Simulation summary

- Si nitride Si-N scission by HF (Si(OH)3-NHSiH3 cluster, aqueous phase), with 2 extra explicit water molecules and 1 M etchant, via an associative route: r2SCAN-D4/SMD//B3LYP-D4 (remark: this method missed its lab check) Gibbs energy of the reactant complex relative to the separated reactants (25 °C) 14.0 kJ/mol, Gibbs energy of the first transition state relative to the separated reactants (Si-F forms, 25 °C) 46.4 kJ/mol, Gibbs energy of the intermediate relative to the separated reactants (adduct, 25 °C) -16.0 kJ/mol, Gibbs energy of the second transition state relative to the separated reactants (Si-N breaks, 25 °C) -3.1 kJ/mol, Gibbs energy of the product complex relative to the separated reactants (25 °C) -43.4 kJ/mol
- dissociation of adsorbed H2O into adsorbed OH and H on C2H5-precovered Ru(10-15) (5.9 C2H5 per nm²), surface cell area 1.35 nm²: harmonic transition-state theory on rev-vdW-DF2 (remark: this method missed its lab check on clean surfaces' barriers; the layer has a lower arrangement that the search missed; the search may have missed a lower arrangement of the layer) log10 of the forward rate constant in s⁻¹ (200 °C) 7.0, log10 of the forward rate constant in s⁻¹ (300 °C) 7.9, log10 of the forward rate constant in s⁻¹ (400 °C) 8.4
- gaseous IrCp(CO)(NCMe), name: (acetonitrile)(carbonyl)(cyclopentadienyl)iridium: B2GP-PLYP-D3(BJ)//ωB97X-D3(BJ) (remark: not checked against measurements) vertical ionization energy 7.49 eV, adiabatic ionization energy (the cation is rearranged) 6.28 eV, anion vertical detachment energy 2.42 eV
- AlN, v_{Al}–S_{N} pair, total spin moment of 3 μB in the +1 charge state and 2 μB in the 0 charge state: DD-r2SCAN (remark: the spin is unsure) transition level above valence band (+1/0) 2.15 eV, transition level below conduction band (+1/0) 4.50 eV
- β-Ga2O3 in C2/m, No. 12, Li_{Ga}–Hf_{Ga} pair, charge 0, spin 1/2, on the Ga site with 6 O at a mean 2.00 Å and the Ga site with 6 O at a mean 2.00 Å, about C1 symmetry, nucleus: O with 2 Ga at 1.90 to 2.06 Å and 1 Li at 2.13 Å, with the most spin: r2SCAN on HSE06 geometries (remark: in a test radical the isotropic part was over 25% off the all-electron value) isotropic ¹⁷O hyperfine coupling a -95.1 MHz, axial ¹⁷O hyperfine coupling b (A∥ = a + 2b) -118 MHz
- the aqueous oxidation of the Al-N bond of Al(OH)2(H2O)-NH2 (a cluster model of AlN) by Br2, 3 further explicit waters, etchant at 1 mol/L, multistep oxidation: r2SCAN-D4/SMD//B3LYP-D4 (remark: this method missed its lab check; no saddle was found, so a constrained structure stands in for it; includes the metal's uptake of water; the metal may hold too few waters) Gibbs energy of the second transition state relative to the separated reactants (Br-Br breaks, 25 °C) 37.0 kJ/mol
- H/3C-SiC(001)-2×1, neutral B atom on Si's site, 1.52 nm² surface cell: r2SCAN+rVV10 (remark: this method missed its lab check; a carrier lies partly on the slab's underside; may include the trapping of the dopant's carrier) segregation energy from the ninth atomic layer to the top atomic layer (negative if favourable) -1.24 eV, segregation energy from the ninth atomic layer to the third atomic layer (between the dimer rows) (negative if favourable) 0.33 eV, segregation energy from the ninth atomic layer to the top atomic layer, with that site's H gone to the gas as ½ H2 (negative if favourable) -1.33 eV
- a 3-atom Bi cluster on bare MgO(100), lowest heaped or upright form: r2SCAN+rVV10 (remark: the heaped form may be barely stable, or a saddle) shortest Bi-Bi distance within the cluster 2.89 Å, shortest distance to a surface O atom 3.23 Å, net Bader charge on the cluster -0.03 e, net Hirshfeld spin moment on the cluster 0.9 μB, adhesion energy against the free cluster frozen in this shape (positive if bound) 0.63 eV
- OH⁻-mediated Ge–Si bond scission in the SiGe model cluster GeH2F-SiH3 in water, with 3 extra explicit water molecules and 1 M etchant, via an associative route: DLPNO-CCSD(T)/CBS//B3LYP-D4 plus ωB97M-V/SMD solvation (remark: this method missed its lab check; no saddle was found, so a constrained structure stands in for it; in ωB97M-V/SMD it lies below a neighboring minimum, so is no barrier from that side) Gibbs energy of the first transition state relative to the separated reactants (Ge-O forms, 25 °C) 31.9 kJ/mol
- SiO2(0001) (α-quartz, 9.7 F per nm²) after adsorbing 5.6 HF per nm², 1.44 nm² surface cell: r2SCAN+rVV10 (remark: a rebuilt layer, which a real surface needn't reach; from a provisional projection) mean ICOHP of the intact back bonds to O before the modification (surface Si bonded to 1 F of the added atoms) -9.15 eV, mean ICOHP of the intact back bonds to O after the modification (surface Si bonded to 1 F of the added atoms) -9.29 eV
- β-Si3N4 (0001) face with 6.0 NH2/nm² plus 6.0 NH/nm², after 6.0/nm² of the NH2 were swapped for Cl, one impact of a neutral 25 eV Ar atom, θ_i = 0°, b = 0.08 Å from H at +0.7 Å and 0.49 Å from N at −0.1 Å relative to the top, T_slab = 0 K, at max force on the projectile: RPBE on r2SCAN geometries (remark: not checked against measurements; one trajectory, not a mean) potential energy (relative to the slab at rest and the projectile far away) 12.34 eV
- bare Si(100)-p(2×2) with buckled dimers, reaction Si(OEt)4 → Si(OEt)3* + OEt* (dissociative adsorption), 1.18 nm² supercell: HSE06-D3(BJ)//r2SCAN+rVV10 (remark: not checked against measurements) adsorption energy before reaction (negative if bound) -1.82 eV, reaction energy (from the separated reactants to the product) -2.80 eV, reaction energy (from the separated reactants to the product, at the best site found) -2.94 eV